Computed values

Task: estimate the derived from the RPA on formation and cohesion (on r²SCAN's orbitals) result for α-LaB<sub>3</sub>O<sub>6</sub>.
Answer: ΔE<sub>f</sub> per O atom (RPA) -4.99 eV

Task: estimate the derived from the RPA on formation and cohesion (on r²SCAN's orbitals) result for ilmenite-type CuVO<sub>3</sub> [R-3, #148].
Answer: ΔE<sub>f</sub> per O atom (RPA) -3.02 eV

Task: estimate the derived from the RPA on formation and cohesion (on r²SCAN's orbitals) result for La1 O6 Ra2 Ta1 [R-3, #148].
Answer: ΔE<sub>f</sub> per O atom (RPA) -5.49 eV

Q: What does derived from the RPA on formation and cohesion (on r²SCAN's orbitals) give for Ba1 Mg2 O3 [Immm, #71]?
A: The ΔE<sub>f</sub> per O atom (RPA) is -5.87 eV.

Task: estimate the derived from the RPA on formation and cohesion (on r²SCAN's orbitals) result for Li1 O3 Sc2 [Cmmm, #65].
Answer: ΔE<sub>f</sub> per O atom (RPA) -6.37 eV

Q: What does derived from the RPA on formation and cohesion (on r²SCAN's orbitals) give for Mo2B2O9 [C2]?
A: The ΔE<sub>f</sub> per O atom (RPA) is -2.99 eV.

Q: What does derived from the RPA on formation and cohesion (on r²SCAN's orbitals) give for La2 Mo2 O9 [P1, #1]?
A: The ΔE<sub>f</sub> per O atom (RPA) is -3.94 eV.

Task: estimate the derived from the RPA on formation and cohesion (on r²SCAN's orbitals) result for β-MgMoO4 [C2/m].
Answer: ΔE<sub>f</sub> per O atom (RPA) -3.57 eV

Task: estimate the derived from the RPA on formation and cohesion (on r²SCAN's orbitals) result for Li1 O2 Sc1 [Pnma, #62].
Answer: ΔE<sub>f</sub> per O atom (RPA) -6.49 eV